formula, symmetry, functional, result
K2TlBi, "Pbcm, no. 57", r2SCAN+rVV10, plasma frequency 0.78 eV; rms Fermi velocity 1.66 ×10⁵ m/s; resistivity times mean free path 158 ×10⁻¹⁶ Ω m²; lowest plasma frequency 0.39 eV; highest plasma frequency 0.98 eV; resistivity times mean free path along best axis 108 ×10⁻¹⁶ Ω m²
Sr2AgIn5, "Cmcm, no. 63", r2SCAN, mean Bader basin volume (Sr) 21.6 Å³; mean Bader basin volume (Ag) 33.7 Å³; mean Bader basin volume (In) 30.0 Å³
BaRhSi3, I4mm, r2SCAN, energy of formation -0.54 eV/atom
Hf2CuGa, Amm2, r2SCAN, mean Bader basin volume (Hf) 16.3 Å³; mean Bader basin volume (Cu) 18.2 Å³; mean Bader basin volume (Ga) 20.0 Å³
ScMg2Pt9, "P4/mmm, no. 123", r2SCAN, wavelength (dip in reflectance) 610 nm; reflectance (dip in reflectance) 54 %
CsAcAu2Sb2, "P-3m1, no. 164", HSE06, theoretical band gap with spin-orbit coupling 0.00 eV
YMg3Ga2, Immm, r2SCAN, resistivity times mean free path along worst axis 37.1 ×10⁻¹⁶ Ω m²
RbHgAsCl6, "P312, no. 149", r2SCAN+rVV10, electron density of states mass 1.1 m_e; effective density of conduction states at 300 K 2.8e+19 per cm³; distance to the next conduction band 0.86 eV; hole mass 13 m_e; hole density of states mass 10 m_e; effective density of valence states at 300 K 8.2e+20 per cm³
K8As2Te, Immm, r2SCAN+rVV10, field gradient Vzz (As) -4.04 ×10²¹ V/m²; field gradient's asymmetry (As) 0.17; quadrupole coupling size (As) 30.4 MHz; highest NQR line (As) 15.2 MHz; field gradient Vzz (Te) 7.23 ×10²¹ V/m²; field gradient's asymmetry (Te) 0.08
TlVBr4, "C2/m, no. 12", r2SCAN+U+rVV10, hole mass (at 3° from c) 1.2 m_e; hole mass (along b) 4.8 m_e; hole mass (at 3° from the normal to the bc plane) 19 m_e
Cs2PuI2Cl4, C2/m, r2SCAN+U, quadrupole coupling size (I) 309 MHz; highest NQR line (I) 92.6 MHz; field gradient Vzz (Cl) 3.89 ×10²¹ V/m²; field gradient's asymmetry (Cl) 0.11; quadrupole coupling size (Cl) 7.68 MHz; highest NQR line (Cl) 3.85 MHz
Sc6PdAs2S3, "C2/m, no. 12", r2SCAN, elastic constant (C44) 81.1 GPa; elastic constant (C55) 43.3 GPa; elastic constant (C66) 42.7 GPa; elastic constant (C15) 18.5 GPa; elastic constant (C25) -10.3 GPa; elastic constant (C35) -7.9 GPa